{"compound": "HfRhPtIn", "space_group": "I-4m2", "system": "(100) surface, 6.3 Å film", "method": "HSEsol+SOC", "work function [eV]": 4.29}
{"compound": "monoclinic Ni₅As (nickel arsenide)", "space_group": "#12", "system": "(110)-oriented surface, 8.1 Å thick", "method": "DFT (PBEsol)", "work function [eV]": 5.04}
{"compound": "orthorhombic TiPtPd intermetallic", "space_group": "#62", "system": "Mg at the Ti position (Mg_Ti), sublattice concentration 1/8", "method": "DFT (PBEsol)", "substitution energy [eV]": 0.82}
{"compound": "tetragonal BaPtSi₃ (barium platinum silicide)", "space_group": "#107", "system": "(100)-oriented surface, 8.8 Å thick", "method": "HSE06 hybrid DFT", "calculated band gap [eV]": 0.00, "experiment": "bulk BaPtSi3 (BaNiSn3 type, I4mm): band gap 0 eV (a metal, no gap)"}
{"compound": "tetragonal Ir₅Ge₇ (iridium germanide)", "space_group": "#107", "system": "neutral Ge monovacancy (V_Ge) (site 1 of 3), 36-site supercell", "method": "r²SCAN+SOC", "density of states within about 0.4 eV of the Fermi level [states/eV per atom]": 0.338}
{"compound": "rhombohedral ordered Sn₀.₂₅Ge₀.₇₅", "space_group": "#160", "system": "neutral Sn monovacancy (V_Sn) (site 2 of 2), 32-site supercell", "method": "r2SCAN meta-GGA", "mean outward shift of the defect site's first shell of neighbours [Å]": -0.334, "largest shift of a host atom [Å]": 0.450}
{"compound": "tetragonal Ti₆Fe₃CoZn₂ intermetallic", "space_group": "#107", "method": "r2SCAN meta-GGA", "remark": "doubtful: the cell and its end members may not have kept one structure", "energy of mixing from Ti3Fe2Zn and Ti3Co2Zn in the P4/mmm structure [meV/atom]": -48.04}
{"compound": "orthorhombic SrMg₂Pt intermetallic", "space_group": "#63", "system": "(001)-oriented surface, 8.1 Å thick", "method": "r²SCAN+SOC", "density of states within about 0.2 eV of the Fermi level [states/eV per atom]": 0.531}